Computed values

We ran MS1 on NaCuTiF6 (P312) (remark: doubtful: the cell and its end members may not have kept one structure) and found that its enthalpy of mixing ΔH_mix from the P3̄1m end members Na₂TiF₆ and Cu₂TiF₆ is 3.237 meV per atom.